First-principles data

r²SCAN+rVV10 predicts that PbGa2ZrCl8 [P2/m] has a lead 6s occupation number per atom of 2.0, an occupied Pb 6s band center relative to the valence band maximum of -6.96 eV, a lead 6p occupation number per atom of 1.2, a gallium 4s occupation number per atom of 1.9, an occupied Ga 4s band center relative to the valence band maximum of -2.58 eV and a gallium 4p occupation number per atom of 0.8.
r²SCAN predicts that Lu2Pd2Pb [P4/mbm] has a reflectance at 450 nm of 55 %, a reflectance at 550 nm of 56 %, a reflectance at 633 nm of 55 % and a reflectance at 650 nm of 56 %.
r²SCAN gives TaMnRu<sub>2</sub> [P4/mmm, #123] a magnetic moment per atom of 0.00 μB per atom.
r²SCAN predicts that Sc6Mg5Al [Cmmm] has an electronic density of states at the Fermi level N(E<sub>F</sub>) of 1.00 per eV per atom.